Computed values

## MgSc2Hf (space group No. 123)
WC results
electronic DOS in a window of about ±0.2 eV centered on the Fermi energy: 1.099 states/eV per atom
average band velocity magnitude at E_F: 2.109 10⁵ m/s

## LaNiSi2, (11-20) slab, approximately 8 Å thick, indexed in the unit cell of the ordered structure
HISS results
electronic DOS in a window of about ±0.2 eV centered on the Fermi energy: 0.235 states/eV per atom

## SrCuGa2Al (space group No. 119)
MS-B86bl results
electronic DOS in a window of about ±0.2 eV centered on the Fermi energy: 0.343 states/eV per atom

## epsilon-Ti2N (space group P42/mnm), (110) surface, 10.4 Å film
DFT (PBEsol) results
electronic DOS in a window of about ±0.2 eV centered on the Fermi energy: 0.814 states/eV per atom